Computed values

1. Ni2Al in P-3m1, (11-20) in-plane biaxial strain of +2%: revTPSS DOS near E_F (about ±0.2 eV) 0.532 states/eV per atom
2. Zr3NbN4 in P-6m2: GGA-PBE enthalpy of formation -1.55 eV atom⁻¹
3. ordered NbAs0.5P0.5 in Imm2, [100], [010] shear strain component = +5.4%: GGA-PBE average nearest-neighbor distance ⟨d_NN⟩ 2.529 Å, smallest first-neighbour distance of phosphorus 2.513 Å, d_max from P to its first coordination shell 2.635 Å
4. Pb2ZrTiO6 in P4/mmm: r2SCAN+rVV10 calculated smallest valence-to-conduction band gap at the same k-point 1.985 eV
5. ordered Hf0.5Ti0.5O2 in P2/c, (001) in-plane biaxial strain of +0.8%: GGA-PBE V/N 11.5 Å^3/atom
6. Ga2Al3P4As in Imm2: GGA-PBEsol (remark: doubtful) electron effective mass m* 0.37 m0
7. Mg3Au in P6_3/mmc, (0001) in-plane biaxial strain of -0.8%: SevenNet-l3i5 (machine-learned potential) ΔE vs. the undeformed cell 0.968 meV/atom, average in-plane normal stress (+ tensile, − compressive) -0.962 GPa
8. FeCoSi4 in R-3m: rev-vdW-DF2 V/N 12.9 Å^3/atom
9. Ba2HfZrO6 in Fm-3m, +1.5% uniaxial strain along [110]: GGA-PBE electron effective mass m* 0.49 m0
10. HfSi2N4 in Cc: GGA-PBE V/N 10.8 Å^3/atom
11. Mn3CrGeO7 in P6_3: PBE+U magnetic moment per atom 1.42 Bohr magnetons per atom
12. CdZn3S2Se2 in R3m: GGA-PBEsol (remark: doubtful) orientationally averaged electronic relative permittivity ε_r,∞ 6.850, n_∞ (orientational average) 2.617
13. Ni3Ag2CuSn2 in Pmm2, (001) in-plane biaxial strain of +3%: GGA-PBEsol DOS near E_F (about ±0.2 eV) 0.477 states/eV per atom, ΔE vs. the undeformed cell 2.870 meV/atom, average in-plane normal stress (+ tensile, − compressive) 0.899 GPa
14. LiTaO3 in R-3c, at 8 GPa: GGA-PBE electron effective mass m* 0.66 m0
15. LaBi5Al2O12 in Cm: GGA-PBE orientationally averaged effective hole mass (harmonic average) 2.137 m0
16. ordered NiGe0.25Si0.75 in Pm, (010) in-plane biaxial strain of -1.2%: GGA-PBE cell length a 5.144 Å, b 3.463 Å, c lattice constant 5.604 Å, mass density 6.515 g/cm³, average nearest-neighbor distance ⟨d_NN⟩ 2.297 Å, smallest first-neighbour distance of nickel 2.274 Å
17. HgMg2SeTe2 in I-4m2: DFT-LDA orientationally averaged effective hole mass (harmonic average) 0.228 m0
18. ordered Sn0.25Si0.25Ge0.5 in I-42d, uniaxially strained by -1% along [001]: GGA-PBE lowest optical-branch frequency at the BZ center (negative for an imaginary mode) 63.62 1/cm
19. β-gallium(II) sulfide, initial space group P63/mmc: HSE06@PBE calculated smallest valence-to-conduction band gap at the same k-point 2.558 eV; vs lab value: smallest direct gap = 3.05 eV (hexagonal)
20. Ti3MoS8 in P-6m2, uniaxially strained by +2.4% along [11-20]: GFN1-xTB (tight binding) (remark: doubtful: the cells may be in different spin or electronic states, so their differences needn't come from the stated change) V/N 17.5 Å^3/atom
21. B5NP4 in Cm: PET-OMat-S (machine-learned potential) lowest optical-branch frequency at the BZ center (negative for an imaginary mode) 166.8 1/cm
22. delta1-molybdenum mononitride: rSCAN DOS near E_F (about ±0.2 eV) 0.539 states/eV per atom, average Fermi velocity 6.362 10⁵ m/s
23. ordered W0.5Mo0.5Si2 in C2/m, +2% [100] uniaxial strain, lateral dimensions fixed: RPBE (remark: doubtful: the average over energy may be far from the value at the Fermi level itself, and can even change the other way) DOS near E_F (about ±0.2 eV) 0.099 states/eV per atom
24. Y7GaN8 in P3m1, in the In7GaN8 lattice: GGA-PBEsol orientationally averaged effective hole mass (harmonic average) 2.241 m0
25. molybdenum diselenide, atomically thin sheet, +1.5% in-plane biaxial strain: GGA-PBEsol ΔE vs. the undeformed cell 5.101 meV/atom, average in-plane stress (tensile positive) 1.888 N/m
26. Ge2Pb9C in P3m1: r2SCAN+rVV10 (remark: doubtful: it includes the strain energy of another functional's geometry) enthalpy of formation 0.57 eV atom⁻¹
27. baddeleyite-type hafnium dioxide, (001) in-plane biaxial strain of -2%: GGA-PBEsol electron effective mass m* 1.48 m0
28. CoAgAl in I4mm, +0.8% uniaxial strain along [001]: r²SCAN (remark: doubtful) DOS near E_F (about ±0.2 eV) 0.451 states/eV per atom
29. LiAgS in P4/nmm: PBE+SOC electron effective mass m* 0.17 m0
30. lithium fluoride in Fm-3m, +1% [001] uniaxial strain, lateral dimensions fixed: GGA-PBE lowest optical-branch frequency at the BZ center (negative for an imaginary mode) 250.5 1/cm, orientationally averaged electronic relative permittivity ε_r,∞ 2.047, n_∞ (orientational average) 1.431, optical anisotropy Δn (n_e − n_o) 0.002; vs lab value: unstrained LiF (Fm-3m): electronic permittivity = 1.92 (square of refractive index), refractive index = 1.392 (at 632.8 nm)
31. BaSrSnTiO6 in Pmmm: r²SCAN (remark: doubtful) electron effective mass m* 3.46 m0
32. arsenic(III) selenide, atomically thin sheet: GGA-PBEsol calculated bandgap 1.39 eV